DFT results

1. Ba<sub>2</sub>ZrTiO<sub>6</sub> (Fm-3m, #225), biaxial ε<sub>∥</sub> = +1%, (001) plane: rigid-ion Morse (force field) lowest q = 0 optical phonon frequency ν<sub>opt</sub> (minus sign if imaginary) 118.0 cm⁻¹